Computed values

* L12 ScAl3 (space group Pm-3m): r2SCAN maximum phonon frequency 352 cm^-1, average phonon frequency ⟨ω⟩ 249 cm^-1, θD (from mean phonon frequency) 478 K, maximum phonon gap 0 cm^-1, phonon zero-point energy EZP 46.3 meV per atom, heat capacity per unit mass at constant volume and 298 K 0.700 J/(g K)
* In2MoO6 (space group P42/mnm): r2SCAN maximum phonon frequency 813 cm^-1, average phonon frequency ⟨ω⟩ 347 cm^-1, θD (from mean phonon frequency) 666 K, maximum phonon gap 35 cm^-1, phonon zero-point energy EZP 64.6 meV per atom, heat capacity per unit mass at constant volume and 298 K 0.412 J/(g K)
* Ag3IrF8 (space group C2): r2SCAN (remark: has imaginary modes; may be too low, without LO-TO splitting) maximum phonon frequency 588 cm^-1
* NiIr2 (space group Immm): r2SCAN maximum phonon frequency 243 cm^-1, average phonon frequency ⟨ω⟩ 164 cm^-1, θD (from mean phonon frequency) 314 K, maximum phonon gap 0 cm^-1, phonon zero-point energy EZP 30.5 meV per atom, heat capacity per unit mass at constant volume and 298 K 0.160 J/(g K)